DFT results

Sr2SnS4 in Ama2, orthorhombic was studied in r²SCAN+rVV10, where its electron effective mass equals 0.57 m_e.